Simulation summary

Within DFT (r2SCAN), Ag2BaSiSe4 (space group I222) is found to have a formation energy from the elements of -0.93 eV/atom.
HfH2Te (space group R3m) was studied in r2SCAN+rVV10, where its formation energy from the elements equals -0.62 eV/atom.
Within DFT (r2SCAN), HoCuGe (space group P63mc) is found to have a formation energy from the elements of -0.77 eV/atom.
Co3V2O8 (space group Cmce) was studied in r2SCAN+U, where its formation energy from the elements equals -1.92 eV/atom.
Within r2SCAN+rVV10, Al2S3 (aluminum sulfide) (space group R-3c) is found to have a formation energy from the elements of -1.24 eV/atom. Measurements on Al2S3 (P61) find a formation enthalpy of -724 kJ/mol (single crystal, 298 K).
TbLi3Te3 (space group R-3) was studied in DFT (r2SCAN), where its formation energy from the elements equals -1.37 eV/atom.
Within r2SCAN+U, NiBiIO6 (space group P-31c) is found to have a formation energy from the elements of -0.94 eV/atom.
Within hybrid DFT (HSE06), La3SbO3 (space group C2/m) is found to have a formation energy from the elements of -2.97 eV/atom.
Within DFT (r2SCAN), AlGa4Co (space group I4/mcm) is found to have a formation energy from the elements of -0.14 eV/atom.
Hf2GeN (space group P6_3/mmc) was studied in DFT (r2SCAN), where its formation energy from the elements equals -1.21 eV/atom.
Within r2SCAN+rVV10, InNi2Y4Si4 (space group C2/m) is found to have a formation energy from the elements of -0.86 eV/atom.
RbAgPS3 (space group P-1) was studied in DFT (r2SCAN), where its formation energy from the elements equals -0.72 eV/atom.
double perovskite MnSr2TeO6 (space group P2_1/c) was studied in DFT (r2SCAN), where its formation energy from the elements equals -2.35 eV/atom.
Within DFT (r2SCAN), GaZnAgTe3 (space group I-42d) is found to have a formation energy from the elements of -0.41 eV/atom.
Within hybrid DFT (HSE06), Ag3PmTe3 (space group R-3) is found to have a formation energy from the elements of -0.75 eV/atom.
Within DFT (r2SCAN), Th3C2O (space group Immm) is found to have a formation energy from the elements of -1.34 eV/atom.